Simulation summary

Mg2PN3 (Cmc21), +1% uniaxial strain along [001]; MACE-MPA-0 (machine-learned potential); strain energy per atom: 0.594 meV per atom; uniaxial stress (tension positive): 1.748 GPa
InTe (Fm-3m), -1.2% biaxial strain in the (111) plane; MACE-MPA-0 (machine-learned potential); strain energy per atom: 1.362 meV per atom; average in-plane normal stress (+ tensile, − compressive): -0.592 GPa
SrRuP (P4/nmm), -2.4% biaxial strain in the (001) plane; SevenNet-0 (machine-learned potential); strain energy per atom: 16.62 meV per atom; average in-plane normal stress (+ tensile, − compressive): -4.464 GPa
BrCsF2 (R-3m, rhombohedral), +1.5% (0001) biaxial strain; DFT (PBEsol); strain energy per atom: 0.786 meV per atom; average in-plane normal stress (+ tensile, − compressive): 0.351 GPa
Cd2PbSeTe2 (Cm, monoclinic), uniaxial [010] strain of +1.5%; PET-OMAD-S (machine-learned potential); strain energy per atom: 0.698 meV per atom; uniaxial stress (tension positive): 0.427 GPa
half-Heusler RuTeZr, uniaxial [111] strain of +2.4%; N12; strain energy per atom: 6.233 meV per atom; uniaxial stress (tension positive): 4.179 GPa
Mg5O6Zn (R32, rhombohedral), (0001) biaxial strain, ε∥ = +1%, ε⊥ = 0; PET-OMat-S (machine-learned potential); strain energy per atom: 2.014 meV per atom; average in-plane normal stress (+ tensile, − compressive): 2.734 GPa
GeLu2MgO6 (R3, rhombohedral), -1.2% (0001) biaxial strain; SevenNet-0 (machine-learned potential); strain energy per atom: 3.625 meV per atom; average in-plane normal stress (+ tensile, − compressive): -4.250 GPa
ordered CsK1.5Na0.5H2F (C2, monoclinic), +1.5% (001) biaxial strain; r2SCAN+SOC; strain energy per atom: 0.964 meV per atom; average in-plane normal stress (+ tensile, − compressive): 0.432 GPa
TlCoCl3 (P63/mmc), -0.8% biaxial strain in the (10-10) plane; PET-OMat-S (machine-learned potential); strain energy per atom: 0.391 meV per atom; average in-plane normal stress (+ tensile, − compressive): -0.320 GPa
ordered In0.25Ga0.75Te0.5Se0.5 (R3m, rhombohedral), +0.5% (0001) biaxial strain; PET-OMat-S+D3(BJ) (machine-learned potential); strain energy per atom: 0.343 meV per atom; average in-plane normal stress (+ tensile, − compressive): 0.385 GPa
CdSnSb2 (I-42d), -2.4% biaxial strain in the (100) plane; PET-MAD-S 1.6+D3(BJ) (machine-learned potential); strain energy per atom: 6.874 meV per atom; average in-plane normal stress (+ tensile, − compressive): -1.354 GPa
ordered MgHf0.5Ti0.5N2 (P2/m, monoclinic), uniaxial [001] strain of +1.5%; DFT (PBEsol); strain energy per atom: 2.979 meV per atom; uniaxial stress (tension positive): 6.249 GPa
alpha-PbO (P4/nmm), -1.5% uniaxial strain along [001]; rev-vdW-DF2 (remark: doubtful: the pseudopotential, basis or grid may have caused an error); strain energy per atom: 0.459 meV per atom; uniaxial stress (tension positive): -0.248 GPa
Sr3Ag2Mg2P4 (P-3m1), -1% biaxial strain in the (10-10) plane; DFT (PBEsol); strain energy per atom: 1.755 meV per atom; average in-plane normal stress (+ tensile, − compressive): -1.260 GPa
Sn2O3 (tin sesquioxide) (P2_1/c, monoclinic), -0.75% (001) biaxial strain; r2SCAN meta-GGA; strain energy per atom: 1.092 meV per atom; average in-plane normal stress (+ tensile, − compressive): -1.665 GPa
BiO6SbSr (P312, trigonal), uniaxial [11-20] strain of +1.5%; DFT (PBEsol); strain energy per atom: 1.397 meV per atom; uniaxial stress (tension positive): 1.987 GPa
AlIn2N5Y2 (R-3m, rhombohedral), under +4.5% shear between [0001] and [11-20]; DFT (PBEsol); strain energy per atom: 6.969 meV per atom; shear stress τ: 4.001 GPa
CaMgO2 (R-3m, rhombohedral), -2.4% (0001) biaxial strain; rigid-ion Morse (force field); strain energy per atom: 10.45 meV per atom; average in-plane normal stress (+ tensile, − compressive): -6.249 GPa
Ba3Lu4O9 (R32, rhombohedral), +1% (0001) biaxial strain; DFT (PBEsol); strain energy per atom: 2.603 meV per atom; average in-plane normal stress (+ tensile, − compressive): 2.567 GPa
LiO (P42/mnm), -3% biaxial strain in the (001) plane, other dimensions held; DFT (PBEsol); strain energy per atom: 6.798 meV per atom; average in-plane normal stress (+ tensile, − compressive): -3.152 GPa
rhombohedral bismuth telluride, uniaxial [1-100] strain of -3.6%; GFN1-xTB (tight binding); strain energy per atom: 3.253 meV per atom; uniaxial stress (tension positive): -0.893 GPa
ordered Mg0.75Zn0.25O (P-6m2, hexagonal), +1.5% (0001) biaxial strain; r2SCAN meta-GGA; strain energy per atom: 3.693 meV per atom; average in-plane normal stress (+ tensile, − compressive): 3.644 GPa
ZnS (zinc sulfide) (P6_3mc, hexagonal), [1-100] axis strained by +1%, remaining dimensions unchanged; DFT (PBEsol); strain energy per atom: 0.777 meV per atom; uniaxial stress (tension positive): 1.294 GPa
wurtzite Si0.5Ge0.5 (P6_3mc, hexagonal), under +1.2% shear between [11-20] and [0001]; PET-OMat-S (machine-learned potential); strain energy per atom: 0.434 meV per atom; shear stress τ: 0.531 GPa
AsAu2O8P (C2, monoclinic), uniaxial [010] strain of +3.6%; DFT (PBEsol); strain energy per atom: 0.383 meV per atom; uniaxial stress (tension positive): 0.232 GPa
ordered TlGaSe1.5Te0.5 (R3m, rhombohedral), +0.8% (0001) biaxial strain; r2SCAN+D3(BJ)-ATM; strain energy per atom: 0.945 meV per atom; average in-plane normal stress (+ tensile, − compressive): 0.631 GPa
As2BGa (P3m1, trigonal), +1.2% (0001) biaxial strain; TM (remark: doubtful: the cell isn't fully relaxed); strain energy per atom: 3.136 meV per atom; average in-plane normal stress (+ tensile, − compressive): 2.118 GPa
paratellurite (tellurium dioxide), (110) biaxial strain, ε∥ = -3%, ε⊥ = 0; r2SCAN meta-GGA; strain energy per atom: 12.00 meV per atom; average in-plane normal stress (+ tensile, − compressive): -4.799 GPa
cubic dicalcium stannide, uniaxial [001] strain of -1%; DFT (PBEsol); strain energy per atom: 0.697 meV per atom; uniaxial stress (tension positive): -0.609 GPa
BrClILi3 (Cc, monoclinic), -0.75% (100) biaxial strain; DFT (PBEsol); strain energy per atom: 0.318 meV per atom; average in-plane normal stress (+ tensile, − compressive): -0.273 GPa
MgO (magnesium oxide), uniaxial [111] strain of +0.75%; optPBE-vdW; strain energy per atom: 0.493 meV per atom; uniaxial stress (tension positive): 2.507 GPa